{"formula": "Ba2Bi3In2", "sg": "C2/m", "xc": "r2SCAN+rVV10", "mean Bader charge (Ba) [e]": 1.28, "mean Bader charge (In) [e]": 0.17, "mean Bader charge (Bi) [e]": -0.96}